First-principles data

Formula & Symmetry & Case & Functional & Remark & Result \\
\hline
CaSbO4 & P-1 & (110) surface, 11.4 Å film & DFT-r2SCAN & - & conduction band minimum below the vacuum level 3.43 eV \\
FeB$_{4}$ & P6$_{3}$/mmc & - & DFT-HSE06 & - & magnetization M 0.39 μB/atom \\
CuAu-type NbIr & - & Ag substituting for Ir, 1 in every 16 substituted & DFT-PBEsol & - & substitution energy E$_{sub}$ 1.48 eV \\
AgAl & Fmm2 & Au substituting for Ag (site 2 of 4), 1 in every 12 substituted & DFT-r2SCAN & - & substitution energy E$_{sub}$ -0.70 eV \\
Mg$_{5}$In$_{4}$Al & P4/mmm & (110) surface plane, slab thickness = 9.0 Å & DFT (LDA) & - & N(E) within ~0.2 eV of E$_{F}$ 0.432 states/eV per atom \\
YFeGe & I4/mmm & Zn substituting for Ge, 1 in every 10 substituted & DFT-r2SCAN & doubtful: it relaxed to a cell whose proportions differ from the given one's by over 8% & substitution energy E$_{sub}$ 1.50 eV \\
Pd$_{8}$SbTe$_{2}$ & - & (100)-oriented slab, ~7 Å thick, indexed on the ordered crystal's axes, outermost Te replaced by S & MVS & - & WF 4.82 eV \\
HfTiIr4Ga2 & Cmmm & - & r2SCAN+SOC & - & N(E) within ~0.4 eV of E$_{F}$ 0.260 states/eV per atom; mixing energy relative to TiIr$_{2}$Ga and HfIr$_{2}$Ga in the I4/mmm structure 8.536 meV per atom \\
Mo$_{2}$Zn$_{9}$Al$_{3}$ & P$\bar{3}$m1 & neutral antisite Al on the Zn sublattice (next to 2 Al, 2 Mo and 6 Zn), 42-atom host supercell & PBEsol+DMFT & - & maximum PM-phase persistent d-shell moment 0.087 μB; highest instantaneous on-site magnetic moment of the d electrons 1.704 μB \\
Hf$_{2}$TiC$_{3}$ & P$\bar{3}$m1 & P substituting for C (site 3 of 4), 1 in every 24 substituted & r2SCAN+SOC & doubtful: it includes the strain energy of another functional's geometry & substitution energy E$_{sub}$ 0.98 eV \\
Ti4CoPd & P4/mmm & (110) surface, 8.5 Å film & DFT-HSE06 & - & calculated energy gap 0.00 eV \\
Ca3SO5 & Imm2 & - & DFT-HSE06 & - & polycrystalline shear modulus in the Voigt-Reuss-Hill approximation 32.74 GPa; isotropic Young's modulus in the Voigt–Reuss–Hill (VRH) scheme 85.56 GPa; polycrystalline Poisson's ratio ν (Hill average) 0.307; polycrystalline longitudinal sound velocity 6.297 km s⁻¹; polycrystalline transverse sound velocity 3.326 km s⁻¹; Debye temperature derived from elastic moduli 454.1 K \\
NbMoS$_{2}$Se$_{2}$ & P$\bar{6}$m2 & neutral Mo vacancy, 24-atom supercell, referenced to the pure elements & PET-OMAD-S (machine-learned potential) & doubtful: it includes the strain energy of another functional's geometry & E$_{f}$ 5.28 eV \\
InSnSb & P3m1 & - & DFT-r2SCAN & - & unit cell dimension a 4.308 Å; c-axis lattice parameter 5.495 Å; calculated density 6.681 g/cm^3; mean distance to the closest neighbouring atom 3.022 Å; mean nearest-neighbour (NN) distance of antimony for a coordination number of 6 3.043 Å \\
MgCd$_{4}$Se$_{2}$Te$_{3}$ & Cm & neutral Cd vacancy (next to 4 Te), 30-atom host supercell & DFT-HSE06 & doubtful: the moment doesn't fit the electron count, so bands are partly filled on this k-mesh & calculated width of the largest electronic gap close to E$_{F}$ 0.806 eV; calculated energy separation between the highest filled and lowest empty states 0.000 eV; total spin moment m$_{s}$ of the cell 1 μB; highest spin moment of any atom 0.165 μB \\
Ag$_{2}$Cu$_{3}$ & - & (101)-oriented slab, thickness ≈ 8 Å, Ti substituted for the outermost Ag & DFT-r2SCAN & doubtful & WF 4.10 eV \\
AuInTe$_{2}$ & I$\bar{4}$2m & - & r2SCAN+SOC & - & cell volume per atom 34.8 Å³/atom \\
SbSe & C2/m & sheet, 3 layers & rev-vdW-DF2 & - & WF 5.10 eV \\
Zr$_{3}$CAs & Cmcm & - & DFT-HSE06 & doubtful: it includes the strain energy of another functional's geometry & heat of formation -1.14 eV per atom \\
CaRh$_{2}$GaGe & P4/nmm & (100) surface plane, slab thickness = 8.3 Å & DFT-r2SCAN & - & mean distance to the closest neighbouring atom 2.557 Å; geometric slab thickness excluding atomic radii 6.346 Å; minimum nearest-neighbour distance 2.396 Å \\
Cu$_{2}$ZnO$_{4}$ & R3m & Al substituting for Zn (6-fold site), 1 in every 4 substituted & DFT-r2SCAN & doubtful & substitution energy E$_{sub}$ -5.30 eV \\
RbLiO & Pnma & - & DFT-PBEsol & - & heat of formation -1.42 eV per atom \\
fluorite-type NpH$_{2}$ & - & (111) surface plane, slab thickness = 14.8 Å & rVV10 & not the ground state & WF 3.43 eV \\
Ru$_{2}$CoNi$_{2}$Al$_{3}$ & R3m & neutral Co vacancy, 32-atom supercell, referenced to the pure elements & DFT-r2SCAN & - & E$_{f}$ 1.22 eV \\
CaAg$_{2}$S$_{2}$ & P$\bar{3}$m1 & - & PBEsol+SOC & - & electron effective mass 0.14 m₀ \\
MnTe$_{4}$ & P4/mcc & - & DFT-PBEsol & not the ground state & N(E) within ~0.4 eV of E$_{F}$ 0.622 states/eV per atom; spin polarization P close to the Fermi level 40.72 %; C$_{11}$ 78.73 GPa; C$_{12}$ 26.33 GPa; C$_{13}$ 11.39 GPa; C$_{33}$ 49.43 GPa \\
orthorhombic Cd$_{2}$SnO$_{4}$ & - & As substituting for Cd, 1 in every 8 substituted & DFT-HSE06 & doubtful: it includes the strain energy of another functional's geometry & substitution energy E$_{sub}$ 1.92 eV \\
Mg$_{2}$SeI$_{2}$ & P$\bar{3}$m1 & - & DFT (LDA) & - & polycrystalline shear modulus in the Voigt-Reuss-Hill approximation 19.02 GPa; isotropic Young's modulus in the Voigt–Reuss–Hill (VRH) scheme 47.96 GPa; C$_{11}$ 76.60 GPa; C$_{12}$ 22.23 GPa; C$_{13}$ 15.43 GPa; C$_{33}$ 49.41 GPa \\
Ni$_{3}$Cu$_{4}$ & I4/mmm & neutral Ni vacancy (next to 8 Cu and 4 Ni), 35-atom host supercell & r2SCAN+rVV10 & - & N(E) within ~0.4 eV of E$_{F}$ 0.703 states/eV per atom; spin polarization P close to the Fermi level -44.76 %; total spin moment m$_{s}$ of the cell 6.963 μB; highest spin moment of any atom 0.678 μB \\
Hf$_{4}$FeSi & P4/mcc & - & r2SCAN+rVV10 & - & heat of formation -0.34 eV per atom \\
CrNi$_{5}$ & P$\bar{6}$2m & - & SevenNet-l3i5 (machine-learned potential) & - & polycrystalline shear modulus in the Voigt-Reuss-Hill approximation 79.69 GPa; isotropic Young's modulus in the Voigt–Reuss–Hill (VRH) scheme 214.9 GPa; C$_{11}$ 343.9 GPa; C$_{12}$ 184.4 GPa; C$_{13}$ 163.8 GPa; C$_{33}$ 414.2 GPa \\
Sc$_{4}$Ir$_{2}$Si & - & (0001)-oriented slab, ~15 Å thick, indexed on the ordered crystal's axes, outermost Sc replaced by Ti & DFT (LDA) & - & N(E) within ~0.2 eV of E$_{F}$ 0.799 states/eV per atom; highest spin moment of any atom 0.003 μB \\